{"compound": "amorphous SiO₂ with 4.1×10¹⁴ OH/cm²", "system": "reaction O-H* + Ru(EtCp)2 → O-Ru(EtCp)* + EtCpH (Ru(EtCp)2 = bis(ethylcyclopentadienyl)ruthenium) at a full inhibitor layer of butyl(dimethylamino)dimethylsilane (bound by SiMe2(nBu)(NMe2) + H* → SiC6H15* + C2H7N; 2.1 per nm²), less one molecule per cell,, 10 Pa gas pressure, 1.45 nm² cell", "method": "transition-state theory on optB88-vdW//r2SCAN+rVV10", "remark": "not checked against measurements; one patch of a glass that a learned potential made; the separated products may be too high; the slab has a lower form; with estimated vibrations", "−k_B d ln k_des/d(1/T) of the gaseous product at 250 °C [eV]": 1.44, "log10 of the first-order rate constant for desorption of the gaseous product in s⁻¹ at 250 °C": 3.0}